DFT (PBE) predicts that the (001) surface of Mg2O3Zn (Immm, orthorhombic) (18.2 Å film) has a conduction band minimum below the vacuum level of 2.90 eV.

MACE-MPA-0 (machine-learned potential) gives Ge2N4Si (Imma, orthorhombic) a ΔE_mix vs. Fd-3m Si3N4 and Fd-3m Ge3N4 of -10.84 meV atom⁻¹.

DFT (PBE) gives AuCu2 (P-3m1, trigonal) a formation enthalpy of 0.04 eV/atom.

MACE-MPA-0 (machine-learned potential) predicts that the (010) surface of GaBO2S (Ima2) (13.5 Å film) has an E_surf of 0.28 J/m².